w-BN (P63mc) / revPBE / electron effective mass: 0.42 electron masses